Q: What does PBEsol on HSE06 geometries give for an O vacancy (charge +1; spin moment 1 μB; 0.6 Å into the amorphous SiO2 from the interface; nearest its centre are C at 1.7 Å, Si at 2.2 Å and O at 2.3 Å) in a stack of SiO2 on 4H-SiC(11-20) (remark: atoms' shifts narrowly missed their lab check; one small model of the interface)?
A: The defect-induced initial-state Si 2p core-level shift for one atom 3.5 Å from the defect center is 0.38 eV, the defect-induced initial-state C 1s core-level shift for one atom 3.6 Å from the defect center is 0.39 eV, the defect-induced initial-state Si 2p core-level shift for one atom 3.6 Å from the defect center is 0.45 eV and the defect-induced initial-state O 1s core-level shift for one atom 3.7 Å from the defect center is 0.39 eV.

Task: estimate the PBEsol on HSE06 geometries result for a regular Si-Si bond with added 2 F (charge 0; 0.6 Å into the Si from the interface; nearest its centre are Si at 1.3 Å, O at 1.6 Å and O at 1.6 Å) in a stack of model 3 of the SiO2/Si(001) interface (remark: atoms' shifts narrowly missed their lab check; one small model of the interface; atoms move off their sites).
Answer: defect-induced initial-state Si 2p core-level shift for one atom 4.9 Å from the defect center -0.01 eV, defect-induced initial-state O 1s core-level shift for one atom 5.0 Å from the defect center -0.11 eV and defect-induced initial-state Si 2p core-level shift for one atom 5.4 Å from the defect center -0.05 eV